HSE run on wurtzite aluminium nitride (No. 186), complex formed by an Y substitutional on Al and an Y substitutional on Al, charge -1, spin 1/2, about Cs symmetry, nucleus: N with 4 Al at 1.87 to 1.94 Å, 3.64 Å from the atom with the most spin finished: isotropic ¹⁴N hyperfine coupling a = 21.5 MHz, axial ¹⁴N hyperfine coupling b (A∥ = a + 2b) = 1.02 MHz, net spin on the atom (in its Voronoi cell) = 0.045 electrons, net s spin on the atom (in its PAW sphere) = 0.007 electrons, net p spin on the atom (in its PAW sphere) = 0.012 electrons
PBEsol on HSE06 geometries run on boron nitride (BN) (No. 216), Cu substitutional on B, charge 0, spin 1, about C2v symmetry, nucleus: N with 4 B at 1.55 to 1.57 Å, 4.02 Å from the atom with the most spin, mean of 4 alike finished: isotropic ¹⁴N hyperfine coupling a = 2.03 MHz, axial ¹⁴N hyperfine coupling b (A∥ = a + 2b) = 0.91 MHz, quadrupole coupling eQVzz/h of ¹⁴N = -0.14 MHz, net spin on the atom (in its Voronoi cell) = 0.028 electrons
r2SCAN on HSE06 geometries run on wurtzite gallium mononitride (No. 186), complex formed by a Cd substitutional on Ga and a Sn substitutional on Ga, charge +1, spin 1/2, about Cs symmetry, nucleus: N with 3 Ga at 1.95 Å and 1 Cd at 2.25 Å, with the most spin (remark: in a test radical the isotropic part was over 25% off the all-electron value) finished: isotropic ¹⁴N hyperfine coupling a = 24.7 MHz, axial ¹⁴N hyperfine coupling b (A∥ = a + 2b) = 18.4 MHz